First-principles data

We ran GGA-PBE on LaRhGe3 (I4mm) and found that its formation energy from the elements is -0.76 eV atom⁻¹.

We ran PBE+D3(BJ) on SrCaO2 (P-6m2) (remark: doubtful: it includes the strain energy of another functional's geometry) and found that its formation energy from the elements is -2.82 eV atom⁻¹.

In experiments on Mg2Cu (Fddd), the formation enthalpy is -6.95 kcal/mol (298 K). When Mg2Cu (Fddd) is calculated with DFT-LDA (remark: doubtful: it includes the strain energy of another functional's geometry), the formation energy from the elements is -0.07 eV atom⁻¹.

We ran DFT-LDA on YGaPb (P-62m) (remark: doubtful: it includes the strain energy of another functional's geometry) and found that its formation energy from the elements is -0.44 eV atom⁻¹.

When In2Al5GaAs8 (Imm2) is calculated with r2SCAN meta-GGA, the formation energy from the elements is -0.53 eV atom⁻¹.

When ZrSeTe (P3m1) is calculated with MACE-MPA-0 (machine-learned potential) (remark: doubtful: it includes the strain energy of another functional's geometry), the formation energy from the elements is -1.09 eV atom⁻¹.

In the lab, VP (P63/mmc) shows a formation enthalpy of -255.2 kJ/mol (298 K, relative to red phosphorus). We ran GGA-PBE on NiAs-type vanadium phosphide (P63/mmc) and found that its formation energy from the elements is -0.85 eV atom⁻¹.

When HfTiBr8 (P2) is calculated with PET-MAD-S 1.6+D3(BJ) (machine-learned potential), the formation energy from the elements is -1.68 eV atom⁻¹.

When In3GaSb2P2 (Cmm2) is calculated with PET-MAD-S 1.6 (machine-learned potential), the formation energy from the elements is -0.25 eV atom⁻¹.

When LiCo3Fe3Ge4 (R3m) is calculated with PET-OMat-S (machine-learned potential), the formation energy from the elements is -0.18 eV atom⁻¹.

When Hf2ZrSi3N8 (P1) is calculated with GGA-PBEsol, the formation energy from the elements is -1.22 eV atom⁻¹.

We ran PBE+D3(BJ) on SnMoS4 (Pmmn) and found that its formation energy from the elements is -0.44 eV atom⁻¹.